Simulation summary

Li$_{2}$MnP$_{2}$O$_{7}$ in C2/c, monoclinic | r²SCAN | total magnetic moment per atom: 0.0 μB per atom
WNb in Imma | PET-OMat-S (machine-learned potential) | volume per atom: 17 Å³ per atom